Computed values

(N, F) co-doped rutile TiO2 with 1 N and 1 F on O sites in 8 formula units, most stable ordering identified (Cm), optimized at zero stress by DFT (PBEsol) (remark: not checked against measurements) => lowest Γ-point optical phonon frequency (24-atom cell, no LO-TO splitting) 52 cm^-1, highest zone-centre optical phonon frequency in the 24-atom cell without LO-TO splitting 839 cm^-1
Sc-doped rutile TiO2 with 2 Sc replacing Ti and 1 O vacancy per 8 formula units, lowest-energy ordering sampled, (001) thin film, biaxial misfit strain of 0%, Imm2 structure by DFT (PBEsol) (remark: not checked against measurements) => lowest Γ-point optical phonon frequency (23-atom cell, no LO-TO splitting) 110 cm^-1, highest zone-centre optical phonon frequency in the 23-atom cell without LO-TO splitting 815 cm^-1
perovskite SrZrO3, (001) film at +1% biaxial strain, space group Pnma by DFT (PBEsol) (remark: not checked against measurements) => lowest Γ-point optical phonon frequency (20-atom cell, no LO-TO splitting) 87 cm^-1, highest zone-centre optical phonon frequency in the 20-atom cell without LO-TO splitting 766 cm^-1
rutile phase of TiO2, P42/mnm phase, (001) film under 25% of the coherent epitaxial strain for IrO2 by DFT (PBEsol) (remark: not checked against measurements) => lowest Γ-point optical phonon frequency (24-atom cell, no LO-TO splitting) 25 cm^-1, highest zone-centre optical phonon frequency in the 24-atom cell without LO-TO splitting 806 cm^-1
anatase TiO2 co-doped with 1 Mg and 2 Ta on Ti sites per 8 formula units, most stable ordering identified (Cm), optimized at zero stress by DFT (PBEsol) (remark: not checked against measurements) => lowest Γ-point optical phonon frequency (24-atom cell, no LO-TO splitting) 44 cm^-1, highest zone-centre optical phonon frequency in the 24-atom cell without LO-TO splitting 877 cm^-1
Ruddlesden-Popper Sr4Ti3O10, (001) film at -1% biaxial strain, space group Cmce by DFT (PBEsol) (remark: not checked against measurements) => lowest Γ-point optical phonon frequency (34-atom cell, no LO-TO splitting) 63 cm^-1, highest zone-centre optical phonon frequency in the 34-atom cell without LO-TO splitting 837 cm^-1
anatase TiO2 co-doped with 1 Y and 1 Ta on Ti sites per 8 formula units, most stable arrangement identified, P1 cell fully relaxed at 0 GPa by DFT (PBEsol) (remark: not checked against measurements) => lowest Γ-point optical phonon frequency (24-atom cell, no LO-TO splitting) 48 cm^-1, highest zone-centre optical phonon frequency in the 24-atom cell without LO-TO splitting 905 cm^-1
rutile-type TiO2 with 1 Sn substituted for Ti per 8 formula units, epitaxial (110) film fully strained on MoO2, monoclinic Cm phase by DFT (PBEsol) (remark: not checked against measurements) => lowest Γ-point optical phonon frequency (24-atom cell, no LO-TO splitting) 59 cm^-1, highest zone-centre optical phonon frequency in the 24-atom cell without LO-TO splitting 806 cm^-1
CaTiO3-based perovskite alloy with 6 Y on the Ca sublattice and 6 Al on the Ti sublattice per 8 formula units, one quasi-random cell, stress-free, space group Pm by DFT (PBEsol) (remark: not checked against measurements) => lowest Γ-point optical phonon frequency (40-atom cell, no LO-TO splitting) 96 cm^-1, highest zone-centre optical phonon frequency in the 40-atom cell without LO-TO splitting 773 cm^-1
anatase TiO2 with 2 In for Ti and 1 O vacancy in 16 formula units, lowest arrangement found, stress-free, space group Pm by DFT (PBEsol) (remark: not checked against measurements) => lowest Γ-point optical phonon frequency (47-atom cell, no LO-TO splitting) 46 cm^-1, highest zone-centre optical phonon frequency in the 47-atom cell without LO-TO splitting 880 cm^-1
BaSnO3 crystallized in a perovskite lattice, coherently strained (001) film, biaxial ε∥ = -2%, I4/mcm symmetry by DFT (PBEsol) (remark: not checked against measurements) => lowest Γ-point optical phonon frequency (20-atom cell, no LO-TO splitting) 91 cm^-1, highest zone-centre optical phonon frequency in the 20-atom cell without LO-TO splitting 759 cm^-1
LaScO3 crystallized in a perovskite lattice, coherently strained (110) film, biaxial ε∥ = 0%, P-1 symmetry by DFT (PBEsol) (remark: not checked against measurements) => lowest Γ-point optical phonon frequency (20-atom cell, no LO-TO splitting) 90 cm^-1, highest zone-centre optical phonon frequency in the 20-atom cell without LO-TO splitting 662 cm^-1
RP-phase Ca3Hf2O7, (001) film at 0% biaxial strain, space group Cmc21 by DFT (PBEsol) (remark: not checked against measurements) => lowest Γ-point optical phonon frequency (24-atom cell, no LO-TO splitting) 76 cm^-1, highest zone-centre optical phonon frequency in the 24-atom cell without LO-TO splitting 776 cm^-1
a (110) superlattice of rutile TiO2 and HfO2, 2 and 1 cation planes in turn, stress-free, space group P-1 by DFT (PBEsol) (remark: not checked against measurements; the rutile cell can't hold a distortion that may lower it) => lowest Γ-point optical phonon frequency (36-atom cell, no LO-TO splitting) 54 cm^-1, highest zone-centre optical phonon frequency in the 36-atom cell without LO-TO splitting 855 cm^-1
MgO in the rock-salt structure with Be occupying 4 of the 16 Mg sites in the cell, fully strained (111) epitaxial film on TiN, one quasi-random configuration, SG P1 by DFT (PBEsol) (remark: not checked against measurements; for one orientation of the dopants) => lowest Γ-point optical phonon frequency (32-atom cell, no LO-TO splitting) 166 cm^-1, highest zone-centre optical phonon frequency in the 32-atom cell without LO-TO splitting 946 cm^-1
Ga-doped rutile TiO2 with 2 Ga replacing Ti and 1 O vacancy per 8 formula units, lowest-energy config. found, (110) film, ε_biaxial = +2%, SG P1 by DFT (PBEsol) (remark: not checked against measurements; for one orientation of the dopants) => lowest Γ-point optical phonon frequency (23-atom cell, no LO-TO splitting) 82 cm^-1, highest zone-centre optical phonon frequency in the 23-atom cell without LO-TO splitting 817 cm^-1